Calculated properties

Compound, Symmetry, System, Functional, Remark, Result
4H-silicon carbide, P6_3mc, "Ge atom occupying a C lattice site (Ge_C), 4H polytype, hexagonal (h) C site, neutral, 1e20 defects/cm³", r2SCAN + T-matrix and Boltzmann transport, this method missed its lab check, mode-averaged phonon scattering rate at 2 THz due solely to defect-induced mass disorder 0.38 ns⁻¹; mode-averaged phonon scattering rate at 3 THz due solely to defect-induced mass disorder 2.4 ns⁻¹; mode-averaged phonon scattering rate at 4 THz due solely to defect-induced mass disorder 11 ns⁻¹; mode-averaged phonon scattering rate at 6 THz due solely to defect-induced mass disorder 180 ns⁻¹; mode-averaged phonon scattering rate at 8 THz due solely to defect-induced mass disorder 120 ns⁻¹; mode-averaged phonon scattering rate at 12 THz due solely to defect-induced mass disorder 62 ns⁻¹
indium gallium zinc oxide, R3m, "Hf atom occupying an In lattice site (Hf_In), ordered model, charge +1, no free-carrier scattering, 1e20 defects/cm³", HSE06 (partly with r2SCAN force constants) + T-matrix and Boltzmann transport, "the same calculation in r2SCAN missed its lab check on dopants that give free carriers; the real, disordered material conducts heat much less well", mode-averaged phonon scattering rate at 0.5 THz due solely to defect-induced mass disorder 0.0045 ns⁻¹; mode-averaged phonon scattering rate at 1 THz due solely to defect-induced mass disorder 0.079 ns⁻¹; mode-averaged phonon scattering rate at 1.5 THz due solely to defect-induced mass disorder 0.54 ns⁻¹; mode-averaged phonon scattering rate at 2 THz due solely to defect-induced mass disorder 3.3 ns⁻¹; mode-averaged phonon scattering rate at 3 THz due solely to defect-induced mass disorder 14 ns⁻¹; mode-averaged phonon scattering rate at 4 THz due solely to defect-induced mass disorder 26 ns⁻¹
beta-Ga2O3, C2/m, "Er on Ga's site, octahedral Ga site, neutral, 1e20 defects/cm³", PBEsol (partly with r2SCAN force constants) + T-matrix and Boltzmann transport, the same calculation in r2SCAN missed its lab check, mode-averaged phonon scattering rate at 1.5 THz due solely to defect-induced mass disorder 1.4 ns⁻¹; mode-averaged phonon scattering rate at 2 THz due solely to defect-induced mass disorder 8.2 ns⁻¹; mode-averaged phonon scattering rate at 3 THz due solely to defect-induced mass disorder 63 ns⁻¹; mode-averaged phonon scattering rate at 4 THz due solely to defect-induced mass disorder 46 ns⁻¹; mode-averaged phonon scattering rate at 6 THz due solely to defect-induced mass disorder 20 ns⁻¹
zinc oxide, -, "As atom occupying a Zn lattice site (As_Zn), charge +1, no free-carrier scattering, 1e20 defects/cm³", HSE06 (partly with r2SCAN force constants) + T-matrix and Boltzmann transport, the same calculation in r2SCAN missed its lab check on dopants that give free carriers, mode-averaged phonon scattering rate at 1.5 THz due solely to defect-induced mass disorder 0.020 ns⁻¹; mode-averaged phonon scattering rate at 2 THz due solely to defect-induced mass disorder 0.075 ns⁻¹; mode-averaged phonon scattering rate at 3 THz due solely to defect-induced mass disorder 1.1 ns⁻¹; mode-averaged phonon scattering rate at 4 THz due solely to defect-induced mass disorder 1.6 ns⁻¹